formula, symmetry, functional, result
C12H34B12N4, "P-1, No. 2", r2SCAN+rVV10, C–H nearest-neighbor distance 1.08 Å; H–B nearest-neighbor distance 1.20 Å; C–N nearest-neighbor distance 1.33 Å
FeNi4Pt4, "I4/mmm, No. 139", r²SCAN, Fe–Pt nearest-neighbor distance 2.52 Å; shortest Ni–Ni bond length 2.53 Å
BaCa3Ni, "Pmn21, No. 31", r2SCAN+rVV10, Ca–Ni nearest-neighbor distance 2.70 Å; Ba–Ni nearest-neighbor distance 2.88 Å
GaHTe, Cm, r2SCAN+rVV10, shortest H–H bond length 0.75 Å; shortest Ga–Ga bond length 2.42 Å; Ga–Te nearest-neighbor distance 2.67 Å
Cu3Ag, P21/m, r²SCAN, shortest Cu–Cu bond length 2.46 Å; Cu–Ag nearest-neighbor distance 2.68 Å
Na2PdS8O26, P21/c, r²SCAN, S–O nearest-neighbor distance 1.41 Å; Pd–O nearest-neighbor distance 2.01 Å; Na–O nearest-neighbor distance 2.38 Å
C22H24N2O6, "P-1, No. 2", r2SCAN+rVV10, H–O nearest-neighbor distance 0.98 Å; C–H nearest-neighbor distance 1.09 Å; C–O nearest-neighbor distance 1.21 Å; C–N nearest-neighbor distance 1.38 Å; shortest C–C bond length 1.39 Å
Cs2Rb2CdSb2, "R-3m, No. 166", r2SCAN+rVV10, Cd–Sb nearest-neighbor distance 2.65 Å; Rb–Sb nearest-neighbor distance 3.82 Å; Cs–Sb nearest-neighbor distance 3.83 Å
CoIrGa2, "P4/mmm, No. 123", r²SCAN, Co–Ga nearest-neighbor distance 2.49 Å; Ir–Ga nearest-neighbor distance 2.62 Å
La4CuAu2Sb8, "I-42m, No. 121", r2SCAN+rVV10, Cu–Sb nearest-neighbor distance 2.72 Å; Au–Sb nearest-neighbor distance 2.73 Å; shortest Sb–Sb bond length 3.16 Å; La–Sb nearest-neighbor distance 3.29 Å
Rb2NpNb3O12, "R-3m, No. 166", r²SCAN, Nb–O nearest-neighbor distance 1.95 Å; Np–O nearest-neighbor distance 2.01 Å; Rb–O nearest-neighbor distance 3.14 Å
K2Pt3US6, "Fmmm, No. 69", r²SCAN, Pt–S nearest-neighbor distance 2.35 Å; U–S nearest-neighbor distance 2.74 Å; K–S nearest-neighbor distance 3.22 Å
Li3Tl3ZnBr8, R-3m, r2SCAN+rVV10, Zn–Br nearest-neighbor distance 2.65 Å; Li–Br nearest-neighbor distance 2.73 Å; Tl–Br nearest-neighbor distance 3.27 Å
Ba2Sr5Au4, "C2/m, No. 12", r²SCAN, Sr–Au nearest-neighbor distance 3.18 Å; Ba–Au nearest-neighbor distance 3.34 Å
Mg5Rh6Bi, Cmmm, r²SCAN, Mg–Rh nearest-neighbor distance 2.66 Å; Rh–Bi nearest-neighbor distance 2.72 Å
YTiS3, Pnma, r²SCAN, Ti–S nearest-neighbor distance 2.47 Å; Y–S nearest-neighbor distance 2.73 Å
Rb2BeMnS4, Fddd, r2SCAN+rVV10, Be–S nearest-neighbor distance 2.10 Å; Mn–S nearest-neighbor distance 2.18 Å; Rb–S nearest-neighbor distance 3.44 Å
TiTa2Rh, "P4mm, No. 99", r²SCAN, Ta–Rh nearest-neighbor distance 2.75 Å; Ti–Rh nearest-neighbor distance 2.75 Å; Ti–Ta nearest-neighbor distance 2.78 Å
Hg3Nb2(SO4)F10, "Fdd2, No. 43", r2SCAN+rVV10, S–O nearest-neighbor distance 1.46 Å; Nb–F nearest-neighbor distance 1.87 Å; Hg–O nearest-neighbor distance 2.27 Å; shortest Hg–Hg bond length 2.57 Å
La3Y2NpN6, "C2/m, No. 12", r²SCAN, Np–N nearest-neighbor distance 2.41 Å; Y–N nearest-neighbor distance 2.49 Å; La–N nearest-neighbor distance 2.61 Å
Ru3AuAl4, "Pmmm, No. 47", r²SCAN, Ru–Al nearest-neighbor distance 2.50 Å; Au–Al nearest-neighbor distance 2.61 Å
YGaSn2, "I4/mmm, No. 139", r²SCAN, shortest Sn–Sn bond length 3.11 Å; Y–Ga nearest-neighbor distance 3.11 Å
NaLiTi2O4, P1, r2SCAN+U, Ti–O nearest-neighbor distance 1.99 Å; Li–O nearest-neighbor distance 2.18 Å; Na–O nearest-neighbor distance 2.29 Å
spinel MgRh2O4, Fd-3m, r²SCAN, Mg–O nearest-neighbor distance 2.00 Å; Rh–O nearest-neighbor distance 2.05 Å